First-principles data

* ordered In₀.₅Ga₀.₅Cl₂ in No. 52: HSE06 computed band-gap energy 4.09 eV
* BaSi₆ in No. 63: r2SCAN+rVV10 enthalpy of formation -0.12 eV atom⁻¹
* Li₃YBr₆ (lithium yttrium bromide) in No. 12: r2SCAN+rVV10 computed band-gap energy 4.53 eV
* BiSeI (bismuth selenide iodide) in No. 12: r2SCAN+rVV10 ρ 6.40 g/cm3, signed distance to the hull of all other phases (positive above) 5 meV/atom, atomisation energy per atom 2.72 eV atom⁻¹; vs experiment: BiSeI (Pnma): density 7.16 g/cm³ (298 K, X-ray)
* Pt₂MgLiSb₂ in No. 115: r2SCAN magnetic moment per atom 0.00 Bohr magnetons per atom
* In₃AsSe₃ in No. 38: r2SCAN hot-electron energy loss rate due to polar optical phonons 0.364 eV/ps, eff. mass of a hot conduction-band electron 0.126 mₑ, Fröhlich cooling rate of a hot hole 1.396 eV/ps, hot-hole effective mass 1.269 mₑ, 1/ε∞ − 1/ε_0 entering the cooling rate 0.0487
* HgYRbS₃ in No. 11: r2SCAN+rVV10 signed distance to the hull of all other phases (positive above) 92 meV/atom
* Zr₂NCl₂ in No. 164: r2SCAN+rVV10 average in-plane plasma frequency 5.26 eV
* CrInS₂ in No. 8: r2SCAN+rVV10 ρ 4.62 g/cm3, atomisation energy per atom 3.94 eV atom⁻¹
* InPS₄ in No. 82: rev-vdW-DF2 enthalpy of formation -0.39 eV atom⁻¹
* GeCl₂ (germanium(II) chloride) in No. 147: r2SCAN+rVV10 (remark: without LO-TO splitting) highest-frequency Γ mode without LO–TO splitting 284 cm-1
* InLu₂Li in No. 225: PBEsol ωln 12.0 meV, λ⟨ω²⟩ 59 meV²
* BaPtHgIn2 in I4mm: r2SCAN+rVV10 enthalpy of formation -0.64 eV atom⁻¹
* Ho2MgTiO6 in P21: r2SCAN (remark: without LO-TO splitting) highest-frequency Γ mode without LO–TO splitting 737 cm-1
* ScSeI in No. 59: HSE06 computed smallest valence-to-conduction band separation at the same k-point 2.21 eV
* YBiF6 in Amm2: r2SCAN, of the electrons alone, at long wavelengths RI 1.734, optical anisotropy Δn 0.076